Calculated properties

Compound, Space group, Case, Method, Remark, Result
In-Zn-O in the amorphous phase (In:Zn at. ratio 1:2), -, "O atom (bonded to 1 In and 3 Zn; 3.50 Å from the defect) at an O vacancy (charge 0; the missing O was bonded to 4 Zn; nearest metals Zn at 1.6 Å, Zn at 1.7 Å, Zn at 1.8 Å, Zn at 2.4 Å and Zn at 3.4 Å)", LAK on r2SCAN geometries, such values missed their lab check; a learned potential made the glass, NQCC C_Q for ¹⁷O 2.96 MHz
Ga-Zn-O in the amorphous phase (Ga:Zn at. ratio 1:2), -, "O atom (bonded to 1 Ga and 3 Zn; 2.79 Å from the defect) at interstitial H (charge -1; as a hydroxyl; nearest metals Zn at 2.3 Å, Zn at 2.4 Å, Zn at 2.4 Å, Zn at 2.7 Å and Ga at 2.9 Å)", r2SCAN, "such values missed their lab check; a learned potential made the glass; it may ionize in a larger cell; metals trap two of the electrons, and in HSE06 such forms are almost never as stable as charge +1; includes a lasting rearrangement of the glass", NQCC C_Q for ¹⁷O -1.28 MHz; asymmetry ηQ of the quadrupole coupling tensor 0.57
H(ads) on Ir(111) precovered with C5H5 at 1.9 groups/nm², -, surface cell area 1.61 nm², rev-vdW-DF2, the layer has a lower arrangement that the search missed, q_Bader(ads) -0.11 e; Δφ on adsorption 0.01 eV; upper end of the adsorbate's harmonic vibrational spectrum 2084 cm-1
clean (110)-oriented GaP surface, -, "reaction H2O(g) → OH* + H* (dissociative adsorption; OH goes to the Ga atom and H to the P atom) at two bonded surface atoms (bare Ga and bare P), 1.25 nm² supercell", RPBE//r2SCAN+rVV10, not checked against measurements, initial-state adsorption energy ΔE_ads (negative if energetically favourable) -0.52 eV; reaction energy relative to the separated reactants -0.29 eV
gas-phase conversion of Ta(CH3)3Cl2 to Ta(CH3)3ClI via protonolysis by HI with release of HCl, -, -, CCSD(T)//ωB97X-D3(BJ), "the same calculation in ωB97M-V missed its lab check on activation energies; its basis overbinds saddles with such heavy atoms, so the barrier is probably too low", "ΔH‡ (298 K, singlet path, vs. separated reactants) 55.0 kJ/mol"
a shorted capacitor of polar (Pca21) ZrO2 (001) between Ti-ended TiN(111) electrodes, -, "8 cation planes thick, rock-salt TiN strained to fit the film, abrupt single-domain model, polarization counted from cubic fluorite, polarized from bottom to top, with one O moved from the film's outermost layer into the electrode at the top interface, one per 80 Å², neutral cell", PBEsol with a finer k-mesh on r2SCAN+rVV10 geometries, the same calculation in r2SCAN+rVV10 missed its lab check; an electrode reconstructed; the defect may be spread over several sites, energy to transfer that O atom into the electrode -0.41 eV
CW2, "P-31m, #162", "Cr_W, chemical-potential range limited by precipitation of the pure elements or by vacancies forming spontaneously, without other compounds as competing phases", optB86b-vdW on r2SCAN geometries, not checked against measurements, "solution energy of Cr under W-rich conditions, relative to bulk Cr 0.02 eV; solution energy of Cr under C-rich conditions, relative to bulk Cr -0.06 eV"
AlLi, "Fd-3m, #227", rearranged defect originating from O_Li, PBEsol + defect scattering theory, not checked against measurements; a host atom left its site as it relaxed, residual resistivity per atomic percent in the dilute limit 78.0 μΩ cm per at.%
inward diffusion of C at the Mo(111) surface, -, "1.9 C atoms/nm², from its most stable site up to 2.15 Å deep to that 2.15 to 4.3 Å deep", rev-vdW-DF2, this method missed its lab check, overall energy barrier without zero-point correction 1.75 eV; ΔZPE‡ -0.03 eV; pre-exponential factor at 300 °C 8e+12 s⁻¹
substitutional Ir at the Ti site 1.3 Å below the Al-terminated γ-TiAl(110) surface, -, Miller indices refer to the four-atom cell, rev-vdW-DF2, -, height of Ir relative to the top atomic plane of the clean surface -1.40 Å; Ir displacement from the ideal lattice site 0.09 Å; d_min(Ir–Ti) 2.66 Å; d_min(Ir–Al) 2.68 Å; Bader net atomic charge Q(Ir) -3.05 e; maximum relaxation distance of any host atom 0.16 Å
"hydroxylated α-cristobalite SiO2(101) (single silanols, 4.9 OH/nm²)", -, "band of the O-H stretch of weakly hydrogen-bonded OH bonded to Si (the higher in wavenumber of 2 such; 2 modes per cell) at the reacting site before the step O-SiMe3* + HfCl4 → O-HfCl3* + SiMe3Cl (earlier: SiMe3(NMe2) binds at O-H and loses NMe2 as HNMe2), cell area 1.6 nm²", r2SCAN+rVV10, -, average length of the stretching bonds 0.965 Å; Cartesian force constant of the bonded pair projected onto the bond axis 48.6 eV/Å²; hydrogen-bonding distance r(H···O) 2.42 Å
BN, -, "primary N recoil, h-BN structure, bonded to 3 B, 192-atom cell, 0 K, r2SCAN+rVV10 lattice parameters, PKA direction [0.16 -1 0.84 0.47] in four-index notation, 60° off-bond, 1.0 Å impact parameter on the N atom 4.2 Å ahead", r2SCAN molecular dynamics, -, max. KE of any other atom (E_PKA = 11.9 eV) 0.8 eV; max. KE of any other atom (E_PKA = 14.3 eV) 1.2 eV; max. KE of any other atom (E_PKA = 17.2 eV) 1.4 eV; max. KE of any other atom (E_PKA = 20.6 eV) 1.6 eV; max. KE of any other atom (E_PKA = 22.6 eV) 1.6 eV; max. KE of any other atom (E_PKA = 24.8 eV) 1.3 eV
AlN, P63mc, "interstitial Mg at the threading edge (a-type) dislocation, Burgers vector 1/3⟨11-20⟩, line along [0001], glide plane (1-100), core structure: 4 ring, one defect per 10.0 Å of line", HSE06 on r2SCAN geometries, not checked against measurements, "most stable charge state at the dislocation core with the Fermi level at mid-gap 0.00 e; lowest-formation-energy charge state in the bulk crystal, EF at midgap 2 e; charge transition level ε(+2/+1) at the dislocation core, relative to the bulk VBM 2.06 eV; charge transition level ε(+1/0) at the dislocation core, relative to the bulk VBM 2.26 eV; charge transition level ε(0/-1) at the dislocation core, relative to the bulk VBM 3.23 eV; (+2/0) transition level above the bulk valence band maximum for the defect in bulk material 4.67 eV"
SeZn, -, "V_Se, total magnetic moment 0 μB for q = +2 and 1 μB for q = +1", HISS, one charge is never the lowest (negative U); such values missed their lab check, "ΔE_rel at q = +2, initial geometry q = +1 1.07 eV"
adsorbate-free Rh (111) facet, -, "F atom (bonded to S; one of 2 alike) of intact adsorbed SF4, coverage 1.01 × 10¹⁴ cm⁻²", PBEsol ΔSCF on r2SCAN+rVV10 geometries, not checked against measurements, "EB(F 1s) plus adsorbate-free surface work function, minus EB of F bonded to S in gaseous SF4 (F–S 1.56 Å) -4.94 eV"
the reaction Ni(iPr-dad)2(g) + 10 CH3CH(CH3)OH(g) → Ni(s) + 10 CH3C(CH3)O(g) + 4 HCN(g) + 12 CH4(g), -, "iPr-dad: 1,4-diisopropyl-1,4-diazabutadiene", rev-vdW-DF2, "this method missed its lab check, putting depositions too far uphill", "ΔE_elec of reaction 4.43 eV; Gibbs reaction energy at 200 °C, all gases at 1 bar each -9.06 eV; Gibbs reaction energy at 300 °C, all gases at 1 bar each -11.50 eV; Gibbs reaction energy at 400 °C, all gases at 1 bar each -13.92 eV"
the aqueous oxidation of the Ga-P bond of Ga(OH)2(H2O)-PH2 (a cluster model of GaP) by HO2⁻, -, "3 further explicit waters, etchant at 1 mol/L, an alternative to the lowest path found, multistep oxidation", PBE0-D3(BJ)/SMD//B3LYP-D4, "this method missed its lab check; the metal has fewer neighbors than in many solids, so may react far more easily than its film; the metal may hold too few waters; ωB97M-V's barriers on metals are below measured ones", Δ‡G at 25 °C (greatest increase from the reactants or any preceding local minimum) 104.3 kJ/mol
interstitial O near the interface of SiO2 on the polar faces of 4H-SiC, -, "2.0 Å into the amorphous SiO2 from interface 2, the C face, (000-1), of 4H-SiC against SiO2, bonded to 1 O + 1 Si at charge 0, bonded to 2 Si at charge -2", TASK, one site in one model; its rebonding leaves an atom further out short of a bond; its depth differs with its charge; the same calculation in HSE06 missed its lab check, defect level (0/-1) above EV of 4H-SiC 0.23 eV
surface decomposition of CH3CCHCCH3* to CH3CCHCCH2* + H* on the Al termination of Ni2Al3(10-11), -, -, rev-vdW-DF2, not checked against measurements, ΔrE for separately adsorbed species 0.05 eV
MgO, -, "Al_Mg–Sc_Mg center, charge +1, spin 1/2, about C2v symmetry, nucleus: Mg with 6 O at 2.08 to 2.35 Å, 2.99 Å from the atom with the most spin, mean of 2 alike", r2SCAN on HSE06 geometries, the isotropic part lacks core polarization, isotropic hyperfine constant a(²⁵Mg) -5.73 MHz; anisotropic ²⁵Mg hyperfine coupling constant b (A∥ = a + 2b) -0.46 MHz
amorphous In-Zn oxide (In:Zn = 1:3), -, "Zn atom (bonded to 4 O; 2.89 Å from the defect) at an O vacancy holding two H (charge +2; as one H on metal and a hydroxyl; the missing O was bonded to 4 Zn; nearest metals Zn at 1.9 Å, Zn at 1.9 Å, Zn at 2.1 Å, Zn at 3.2 Å and Zn at 3.4 Å)", r2SCAN, such values missed their lab check; a learned potential made the glass, ⁶⁷Zn quadrupolar coupling constant C_Q 15.6 MHz; asymmetry ηQ of the quadrupole coupling tensor 0.67
gas-phase conversion of SiBr3OCH3 to SiBr2(OCH3)2 via protonolysis by CH3OH with release of HBr, -, -, transition-state theory with Eckart tunneling on r2SCAN-D4//ωB97X-D3(BJ), the same calculation in ωB97M-V missed its lab check on rates, decadic logarithm of the reaction rate constant in cm³ per molecule per second at 100 °C in the high-pressure limit -22.1; decadic logarithm of the reaction rate constant in cm³ per molecule per second at 200 °C in the high-pressure limit -20.7; decadic logarithm of the reaction rate constant in cm³ per molecule per second at 300 °C in the high-pressure limit -19.7; decadic logarithm of the reaction rate constant in cm³ per molecule per second at 400 °C in the high-pressure limit -18.9
cleavage of the Ga–P bond by H3PO4 in water for the Ga(OH)2(H2O)-PH2 cluster model of GaP, -, "pathway with the entering group first bound to the metal, at 1 M etchant with 4 more explicit waters", LC-ωPBE-D3(BJ)/SMD//B3LYP-D4, "this method missed its lab check; the metal has fewer neighbors than in many solids, so may react far more easily than its film; the metal may hold too few waters; ωB97M-V's barriers on metals are below measured ones", Δ‡G at 25 °C (greatest increase from the reactants or any preceding local minimum) 55.7 kJ/mol; common logarithm of the transition-state theory (TST) rate per bond per second in 1 molar etchant at 25 °C 3.0
m-O2Zr, -, "Ta_Zr–Y_Zr center, charge -1, spin 1/2, about C1 symmetry, nucleus: Zr with 7 O at 2.01 to 2.31 Å, 3.93 Å from the atom with the most spin", PBEsol on HSE06 geometries, hardly checked against measurements for such a metal; the isotropic part lacks core polarization, ⁹¹Zr anisotropic hyperfine coupling constant b (A∥ = a + 2b) 1.70 MHz